Crystal	System	Method	Remark	Lower bound on log₁₀(r_Ru,ox/r_SiO2) for oxidized Ru at 250 °C	Upper bound on log10(r_ox-Ru/r_SiO2) at 250 °C
disordered RuO2 layer on Ru(0001), with 3.8 OH per nm² (a model of ruthenium's native oxide) versus amorphous SiO2 with 4.1 OH per nm²	initial uptake of tricarbonyl(trimethylenemethane)ruthenium after the inhibitor (dimethylamino)trimethylsilane (100 Pa; a layer with a one-molecule gap in each cell wherever it stays), precursor at 10 Pa	transition-state theory on rev-vdW-DF2//r²SCAN+rVV10 (no better than guessing on published processes)	this method missed its lab check on sticking probabilities; first steps on ideal surfaces, not a film's selectivity; one patch of a glass that a learned potential made; the limits are for a further step that takes 1 s or no time; the reference surface relaxed to a lower form; the slab has a lower form; this approach missed its lab check on selectivity; uptake on SiO2 is rough; uptake on oxidised Ru is rough	2.6	5.1